At the HSE06 + one-dimensional multiphonon theory level, Rh on Mg's site in MgO (Fm-3m) (net spin 1 μB at charge 0 and 2 μB at charge -1) (remark: the carrier changes its orbital on the way; depends on where the coupling is taken; such values missed their lab check badly, and real capture can be far faster) shows an electron capture cross-section σ_n at 300 K via direct multiphonon emission, defect charge q = 0 before capture of 5.6e-19 cm², an electron capture cross-section σ_n at 150 K via direct multiphonon emission, defect charge q = 0 before capture of 7.2e-19 cm², an electron capture cross-section σ_n at 450 K via direct multiphonon emission, defect charge q = 0 before capture of 5.1e-19 cm², a C_n (300 K, direct multiphonon capture, defect charge q = 0 before capture) of 1.1e-11 cm³/s and an E_a of the electron capture cross section around 300 K, defect initially in charge state 0 of -0.01 eV.